TaIr₂ (#65) by DFT (r2SCAN) => intensity reflection coefficient at 450 nm 57 %, intensity reflection coefficient at 550 nm 57 %, intensity reflection coefficient at 633 nm 56 %, intensity reflection coefficient at 650 nm 56 %